First-principles data

| formula | symmetry | case | theory | nearest Ti–Cu separation [Å] | Ti off-site displacement [Å] |
|---|---|---|---|---|---|
| copper | Fm$\bar{3}$m | Co-Ti complex formed by replacing two Cu atoms with one Co and one Ti, 108-site supercell, pair separation 4.39 Å, lattice-site separation 4.37 Å, 2 common host neighbors | DFT-r2SCAN | 2.57 | 0.00 |